Simulation summary

compound  system  theory  remark  number of back bonds broken in the simulation cell
Br-adsorbed W(110) (θ = 7.1 Br/nm², initially adsorbate-free surface)  A = 0.85 nm² per surface cell  r2SCAN+rVV10  -  0
α-Al2O3(0001) (initially bare) after replacement of 2.9 O/nm² with 2 Br per O  A = 1.37 nm² per surface cell  r2SCAN+rVV10  a rebuilt layer, which a real surface needn't reach  5
initially bare amorphous InGaZnO4 surface at an adsorbed HCl coverage of 3.4 nm⁻²  A = 1.16 nm² per surface cell  r2SCAN+rVV10  a rebuilt layer, which a real surface needn't reach; one patch of a glass that a learned potential made  4
ZrN(100), initially unterminated, after 4.8 N/nm² were exchanged for 2 O each  A = 0.84 nm² per surface cell  r2SCAN+rVV10  a rebuilt layer, which a real surface needn't reach  3